a learned potential, harmonic, on a structure that the potential relaxed and DFT didn't predicts that KBa$_3$Ge$_4$ in Pmm2, no. 25 has a minimum optical mode frequency at Γ from a machine-learning force field (MLFF, imaginary modes negative) of 28 cm-1, a maximum phonon frequency at Γ from a machine-learned interatomic potential (no NAC) of 204 cm-1, a lowest vibrational wavenumber among modes that double the unit cell (machine-learned force field, negative when imaginary) of 18 cm-1, a MLIP minimum phonon frequency ω$_{min}$ (negative if imaginary, otherwise 0) of 0 cm-1, an upper limit of the phonon spectrum predicted by an ML potential of 204 cm-1 and a ⟨ω$_{ph}$⟩ (ML potential) of 107 cm-1. a learned potential, harmonic, on a structure that the potential relaxed and DFT didn't predicts that CaCu$_2$Al$_2$ in I4/mmm, no. 139 has a minimum optical mode frequency at Γ from a machine-learning force field (MLFF, imaginary modes negative) of 128 cm-1, a maximum phonon frequency at Γ from a machine-learned interatomic potential (no NAC) of 295 cm-1, a lowest vibrational wavenumber among modes that double the unit cell (machine-learned force field, negative when imaginary) of 76 cm-1, a MLIP minimum phonon frequency ω$_{min}$ (negative if imaginary, otherwise 0) of 0 cm-1, an upper limit of the phonon spectrum predicted by an ML potential of 311 cm-1 and a ⟨ω$_{ph}$⟩ (ML potential) of 182 cm-1. a learned potential, harmonic, on a structure that the potential relaxed and DFT didn't gives CsCdP in Cmcm a minimum optical mode frequency at Γ from a machine-learning force field (MLFF, imaginary modes negative) of 38 cm-1, a maximum phonon frequency at Γ from a machine-learned interatomic potential (no NAC) of 347 cm-1, a lowest vibrational wavenumber among modes that double the unit cell (machine-learned force field, negative when imaginary) of 12 cm-1, a MLIP minimum phonon frequency ω$_{min}$ (negative if imaginary, otherwise 0) of 0 cm-1, an upper limit of the phonon spectrum predicted by an ML potential of 368 cm-1 and a ⟨ω$_{ph}$⟩ (ML potential) of 122 cm-1. a learned potential, harmonic, on a structure that the potential relaxed and DFT didn't predicts that Zr3Co3Sb4 in I-43d (element: Sb) has a minimum optical mode frequency at Γ from a machine-learning force field (MLFF, imaginary modes negative) of -41 cm-1, a maximum phonon frequency at Γ from a machine-learned interatomic potential (no NAC) of 281 cm-1, a lowest vibrational wavenumber among modes that double the unit cell (machine-learned force field, negative when imaginary) of -12 cm-1, a MLIP minimum phonon frequency ω$_{min}$ (negative if imaginary, otherwise 0) of -41 cm-1 and an upper limit of the phonon spectrum predicted by an ML potential of 282 cm-1. PET-OMat, harmonic (on a structure that the potential relaxed and DFT didn't) predicts that TiNbH3 in Aem2 (element: H) has a minimum optical mode frequency at Γ from a machine-learning force field (MLFF, imaginary modes negative) of -38 cm-1, a maximum phonon frequency at Γ from a machine-learned interatomic potential (no NAC) of 1350 cm-1, a lowest vibrational wavenumber among modes that double the unit cell (machine-learned force field, negative when imaginary) of -50 cm-1, a MLIP minimum phonon frequency ω$_{min}$ (negative if imaginary, otherwise 0) of -50 cm-1 and an upper limit of the phonon spectrum predicted by an ML potential of 1385 cm-1. PET-MAD, harmonic (on a structure that the potential relaxed and DFT didn't) gives SrGa$_2$Sn$_4$ in Pm, no. 6 (element: Sr) a minimum optical mode frequency at Γ from a machine-learning force field (MLFF, imaginary modes negative) of 42 cm-1, a maximum phonon frequency at Γ from a machine-learned interatomic potential (no NAC) of 216 cm-1, a lowest vibrational wavenumber among modes that double the unit cell (machine-learned force field, negative when imaginary) of 33 cm-1, a MLIP minimum phonon frequency ω$_{min}$ (negative if imaginary, otherwise 0) of 0 cm-1, an upper limit of the phonon spectrum predicted by an ML potential of 218 cm-1 and a ⟨ω$_{ph}$⟩ (ML potential) of 119 cm-1. a learned potential, harmonic, on a structure that the potential relaxed and DFT didn't predicts that Hf$_3$Rh$_3$Ge$_2$Si in P$\bar{6}$2m, no. 189 has a minimum optical mode frequency at Γ from a machine-learning force field (MLFF, imaginary modes negative) of 51 cm-1, a maximum phonon frequency at Γ from a machine-learned interatomic potential (no NAC) of 353 cm-1, a lowest vibrational wavenumber among modes that double the unit cell (machine-learned force field, negative when imaginary) of 62 cm-1, a MLIP minimum phonon frequency ω$_{min}$ (negative if imaginary, otherwise 0) of 0 cm-1, an upper limit of the phonon spectrum predicted by an ML potential of 368 cm-1 and a ⟨ω$_{ph}$⟩ (ML potential) of 171 cm-1. a learned potential, harmonic, on a structure that the potential relaxed and DFT didn't predicts that KTa$_3$O$_5$F$_6$ in P$\bar{6}$, no. 174 has a minimum optical mode frequency at Γ from a machine-learning force field (MLFF, imaginary modes negative) of -62 cm-1, a maximum phonon frequency at Γ from a machine-learned interatomic potential (no NAC) of 957 cm-1, a MLIP minimum phonon frequency ω$_{min}$ (negative if imaginary, otherwise 0) of -67 cm-1 and an upper limit of the phonon spectrum predicted by an ML potential of 978 cm-1. a learned potential, harmonic, on a structure that the potential relaxed and DFT didn't gives CaAg$_2$Ge$_2$ in I4/mmm, no. 139 (element: Ca) a minimum optical mode frequency at Γ from a machine-learning force field (MLFF, imaginary modes negative) of 72 cm-1, a maximum phonon frequency at Γ from a machine-learned interatomic potential (no NAC) of 255 cm-1, a lowest vibrational wavenumber among modes that double the unit cell (machine-learned force field, negative when imaginary) of 51 cm-1, a MLIP minimum phonon frequency ω$_{min}$ (negative if imaginary, otherwise 0) of 0 cm-1, an upper limit of the phonon spectrum predicted by an ML potential of 266 cm-1 and a ⟨ω$_{ph}$⟩ (ML potential) of 131 cm-1. a learned potential, harmonic, on a structure that the potential relaxed and DFT didn't gives Na3Li4Cu10 in P4/mmm (element: Na) a minimum optical mode frequency at Γ from a machine-learning force field (MLFF, imaginary modes negative) of 24 cm-1, a maximum phonon frequency at Γ from a machine-learned interatomic potential (no NAC) of 456 cm-1, a lowest vibrational wavenumber among modes that double the unit cell (machine-learned force field, negative when imaginary) of 6 cm-1, a MLIP minimum phonon frequency ω$_{min}$ (negative if imaginary, otherwise 0) of 0 cm-1, an upper limit of the phonon spectrum predicted by an ML potential of 456 cm-1 and a ⟨ω$_{ph}$⟩ (ML potential) of 178 cm-1. PET-MAD, harmonic (on a structure that the potential relaxed and DFT didn't) gives KCO$_2$(NO$_3$) in P1, no. 1 a minimum optical mode frequency at Γ from a machine-learning force field (MLFF, imaginary modes negative) of 41 cm-1, a maximum phonon frequency at Γ from a machine-learned interatomic potential (no NAC) of 2338 cm-1, a lowest vibrational wavenumber among modes that double the unit cell (machine-learned force field, negative when imaginary) of -67 cm-1, a MLIP minimum phonon frequency ω$_{min}$ (negative if imaginary, otherwise 0) of -67 cm-1 and an upper limit of the phonon spectrum predicted by an ML potential of 2364 cm-1. PET-OMAD, harmonic (on a structure that the potential relaxed and DFT didn't) gives Ba$_2$ZnSi$_3$ in P$\bar{6}$m2, no. 187 a minimum optical mode frequency at Γ from a machine-learning force field (MLFF, imaginary modes negative) of -73 cm-1, a maximum phonon frequency at Γ from a machine-learned interatomic potential (no NAC) of 358 cm-1, a lowest vibrational wavenumber among modes that double the unit cell (machine-learned force field, negative when imaginary) of -73 cm-1, a MLIP minimum phonon frequency ω$_{min}$ (negative if imaginary, otherwise 0) of -73 cm-1 and an upper limit of the phonon spectrum predicted by an ML potential of 358 cm-1. a learned potential, harmonic, on a structure that the potential relaxed and DFT didn't gives YCuSb$_2$ in P4/nmm, no. 129 (element: Sb) a minimum optical mode frequency at Γ from a machine-learning force field (MLFF, imaginary modes negative) of 49 cm-1, a maximum phonon frequency at Γ from a machine-learned interatomic potential (no NAC) of 185 cm-1, a lowest vibrational wavenumber among modes that double the unit cell (machine-learned force field, negative when imaginary) of 32 cm-1, a MLIP minimum phonon frequency ω$_{min}$ (negative if imaginary, otherwise 0) of 0 cm-1, an upper limit of the phonon spectrum predicted by an ML potential of 191 cm-1 and a ⟨ω$_{ph}$⟩ (ML potential) of 124 cm-1. a learned potential, harmonic, on a structure that the potential relaxed and DFT didn't predicts that cubic cesium sodium bismuth fluoride (Cs2NaBiF6) in Fm-3m has a minimum optical mode frequency at Γ from a machine-learning force field (MLFF, imaginary modes negative) of 58 cm-1, a maximum phonon frequency at Γ from a machine-learned interatomic potential (no NAC) of 470 cm-1, a lowest vibrational wavenumber among modes that double the unit cell (machine-learned force field, negative when imaginary) of 42 cm-1, a MLIP minimum phonon frequency ω$_{min}$ (negative if imaginary, otherwise 0) of 0 cm-1, an upper limit of the phonon spectrum predicted by an ML potential of 470 cm-1 and a ⟨ω$_{ph}$⟩ (ML potential) of 160 cm-1. a learned potential, harmonic, on a structure that the potential relaxed and DFT didn't predicts that MgHg$_2$ in P6$_2$22, no. 180 has a minimum optical mode frequency at Γ from a machine-learning force field (MLFF, imaginary modes negative) of 16 cm-1, a maximum phonon frequency at Γ from a machine-learned interatomic potential (no NAC) of 204 cm-1, a lowest vibrational wavenumber among modes that double the unit cell (machine-learned force field, negative when imaginary) of -11 cm-1, a MLIP minimum phonon frequency ω$_{min}$ (negative if imaginary, otherwise 0) of -11 cm-1 and an upper limit of the phonon spectrum predicted by an ML potential of 211 cm-1. a learned potential, harmonic, on a structure that the potential relaxed and DFT didn't predicts that rhombohedral PbZrO3 in R3m has a minimum optical mode frequency at Γ from a machine-learning force field (MLFF, imaginary modes negative) of 89 cm-1, a maximum phonon frequency at Γ from a machine-learned interatomic potential (no NAC) of 586 cm-1, a lowest vibrational wavenumber among modes that double the unit cell (machine-learned force field, negative when imaginary) of -72 cm-1, a MLIP minimum phonon frequency ω$_{min}$ (negative if imaginary, otherwise 0) of -72 cm-1 and an upper limit of the phonon spectrum predicted by an ML potential of 815 cm-1. PET-OMAD, harmonic (on a structure that the potential relaxed and DFT didn't) gives Ir$_2$HgTe in P$\bar{6}$m2, no. 187 (element: Te) a minimum optical mode frequency at Γ from a machine-learning force field (MLFF, imaginary modes negative) of 102 cm-1, a maximum phonon frequency at Γ from a machine-learned interatomic potential (no NAC) of 166 cm-1, a lowest vibrational wavenumber among modes that double the unit cell (machine-learned force field, negative when imaginary) of 38 cm-1, a MLIP minimum phonon frequency ω$_{min}$ (negative if imaginary, otherwise 0) of 0 cm-1, an upper limit of the phonon spectrum predicted by an ML potential of 203 cm-1 and a ⟨ω$_{ph}$⟩ (ML potential) of 118 cm-1.